First-principles data

Compound & Case & Method & Remark & Result \\
\hline
the gas-phase protolysis Cu(iPr-amd) + HI → CuI + HiPr-amd & HiPr-amd: N,N'-diisopropylacetamidine, iPr-amd: N,N'-diisopropylacetamidinate & ωB97X-D3(BJ) & - & reaction entropy ΔS$_r$ (298 K, 1 bar) 20.0 J/(mol K) \\
reaction of Al(OH)Cl₂ with H₂O to form Al(OH)₂Cl and HCl in the gas phase & - & ωB97X-D3(BJ) & - & reaction entropy ΔS$_r$ (298 K, 1 bar) -6.8 J/(mol K); zero-point energy correction to the reaction enthalpy -5.9 kJ/mol \\
gas-phase ligand exchange between Ni(CH2CHCH2)Cp and SiH(CH$_3$)$_3$ to form NiHCp and Si(CH$_2$CHCH$_2$)(CH$_3$)$_3$ & - & ωB97X-D3(BJ) & - & reaction entropy ΔS$_r$ (298 K, 1 bar) 51.2 J/(mol K); zero-point energy correction to the reaction enthalpy -8.7 kJ/mol \\
homogeneous gas reaction Pt(CH$_3$)$_2$(CO)$_2$ + Cl → Pt(CH$_2$)(CH$_3$)(CO)$_2$ + HCl (abstraction by Cl) & - & ωB97X-D3(BJ) & - & reaction entropy ΔS$_r$ (298 K, 1 bar) 20.9 J/(mol K); zero-point energy correction to the reaction enthalpy -16.4 kJ/mol \\
metathesis reaction AlH(CH$_3$)$_2$ + SiH(CH$_3$)$_3$ → AlH$_2$(CH$_3$) + Si(CH$_3$)$_4$ in the gas phase & - & ωB97X-D3(BJ) & - & reaction entropy ΔS$_r$ (298 K, 1 bar) -23.7 J/(mol K); zero-point energy correction to the reaction enthalpy -1.6 kJ/mol \\
the gas-phase protolysis RuF5 + H2O2 → Ru(OOH)F4 + HF & - & ωB97X-D3(BJ) & - & reaction entropy ΔS$_r$ (298 K, 1 bar) -7.7 J/(mol K); zero-point energy correction to the reaction enthalpy -6.6 kJ/mol \\
gas-phase abstraction SiH(N(CH3)2)3 + NH2 → SiH(N(CH2)(CH3))(N(CH3)2)2 + NH3 & - & ωB97X-D3(BJ) & - & reaction entropy ΔS$_r$ (298 K, 1 bar) 10.7 J/(mol K); zero-point energy correction to the reaction enthalpy 4.5 kJ/mol \\
the gas-phase ligand exchange YCl3 + AlH(CH3)2 → YHCl2 + Al(CH3)2Cl & - & ωB97X-D3(BJ) & - & reaction entropy ΔS$_r$ (298 K, 1 bar) 13.0 J/(mol K); zero-point energy correction to the reaction enthalpy -2.7 kJ/mol \\
gas-phase proton-transfer reaction GeH$_2$(NH$_2$)$_2$ + NH$_3$ → GeH(NH$_2$)$_3$ + H$_2$ & - & ωB97X-D3(BJ) & - & reaction entropy ΔS$_r$ (298 K, 1 bar) -30.2 J/(mol K); zero-point energy correction to the reaction enthalpy -15.4 kJ/mol \\
the gas-phase protolysis WBr5 + PH3 → W(PH2)Br4 + HBr & - & ωB97X-D3(BJ) & - & reaction entropy ΔS$_r$ (298 K, 1 bar) -3.2 J/(mol K); zero-point energy correction to the reaction enthalpy -1.0 kJ/mol \\
gas-phase oxidative addition Ru(Me-amd)2(CO) + HI → RuH(Me-amd)2I(CO) & Me-amd: N,N'-dimethylacetamidinate & ωB97X-D3(BJ) & the path may end in a higher isomer of the product & reaction entropy ΔS$_r$ (298 K, 1 bar) -171.8 J/(mol K); zero-point energy correction to the reaction enthalpy 16.9 kJ/mol \\
gas-phase reaction VBr4 + NH3 → VBr3(NH2) + HBr & - & PBE0-D3(BJ) & not checked against measurements & ΔrS(298 K, 1 bar) 15 J/(mol K) \\
metathesis reaction IrF$_6$ + Ga(CH$_3$)$_3$ → Ir(CH$_3$)F$_5$ + Ga(CH$_3$)$_2$F in the gas phase & - & ωB97X-D3(BJ) & - & reaction entropy ΔS$_r$ (298 K, 1 bar) 36.9 J/(mol K); zero-point energy correction to the reaction enthalpy 1.1 kJ/mol \\
metathesis reaction InH(CH$_3$)$_2$ + SiH$_4$ → InH$_2$(CH$_3$) + SiH$_3$CH$_3$ in the gas phase & - & ωB97X-D3(BJ) & - & reaction entropy ΔS$_r$ (298 K, 1 bar) 8.2 J/(mol K); zero-point energy correction to the reaction enthalpy 0.8 kJ/mol \\
gas-phase proton-transfer reaction SiH(CH$_3$)(NH$_2$)$_2$ + NH$_3$ → SiH(NH$_2$)$_3$ + CH$_4$ & - & ωB97X-D3(BJ) & - & reaction entropy ΔS$_r$ (298 K, 1 bar) -21.1 J/(mol K); zero-point energy correction to the reaction enthalpy 1.6 kJ/mol \\
gas-phase oxidative addition of HCl to Mo(C$_6$H$_6$)(CO)$_2$ to form MoH(C$_6$H$_6$)Cl(CO)$_2$ & - & ωB97X-D3(BJ) & the path may end in a higher isomer of the product & reaction entropy ΔS$_r$ (298 K, 1 bar) -141.4 J/(mol K); zero-point energy correction to the reaction enthalpy 8.4 kJ/mol \\
the gas-phase oxidative addition Ru(C2H5)Cp(CO) + HF → RuH(C2H5)CpF(CO) & - & ωB97X-D3(BJ) & a species has a lower, rearranged form; the path may end in a higher isomer of the product & reaction entropy ΔS$_r$ (298 K, 1 bar) -135.7 J/(mol K); zero-point energy correction to the reaction enthalpy 7.9 kJ/mol \\
gas-phase proton-transfer reaction Ta(CH$_3$)$_3$Cl$_2$ + HCOOH → Ta(HCOO)(CH$_3$)$_2$Cl$_2$ + CH$_4$ & - & ωB97X-D3(BJ) & - & reaction entropy ΔS$_r$ (298 K, 1 bar) -25.5 J/(mol K); zero-point energy correction to the reaction enthalpy -1.0 kJ/mol \\
gas-phase proton-transfer reaction SiH$_3$F + H$_2$ → SiH$_4$ + HF & - & ωB97X-D3(BJ) & - & reaction entropy ΔS$_r$ (298 K, 1 bar) 9.2 J/(mol K); zero-point energy correction to the reaction enthalpy 8.2 kJ/mol \\
gas-phase reaction Mo(CO)5(PF3) → Mo(CO)4(PF3) + CO & - & PBE0-D3(BJ) & this method missed its lab check & ΔrS(298 K, 1 bar) 159 J/(mol K) \\
gas-phase abstraction Rh(EtCp)(CO)2 + H → Rh(cyclo[C(CH2CH2)CHCHCHCH])(CO)2 + H2 & - & ωB97X-D3(BJ) & - & reaction entropy ΔS$_r$ (298 K, 1 bar) 25.7 J/(mol K); zero-point energy correction to the reaction enthalpy -13.6 kJ/mol \\
gas-phase insertion reaction of SiHCl with WBr₅ giving W(SiHBrCl)Br₄ & - & ωB97X-D3(BJ) & the bond is only partly broken in the product & reaction entropy ΔS$_r$ (298 K, 1 bar) -178.0 J/(mol K); zero-point energy correction to the reaction enthalpy 11.4 kJ/mol \\
the gas-phase protolysis SiHI2N(CH3)2 + HI → SiI3N(CH3)2 + H2 & - & ωB97X-D3(BJ) & - & reaction entropy ΔS$_r$ (298 K, 1 bar) -36.9 J/(mol K); zero-point energy correction to the reaction enthalpy -7.8 kJ/mol \\
the gas-phase reaction InMe2(OiPr) + H2O → InMe(OH)(OiPr) + CH4 & - & PBE0-D3(BJ) & not checked against measurements & ΔrS(298 K, 1 bar) -24 J/(mol K) \\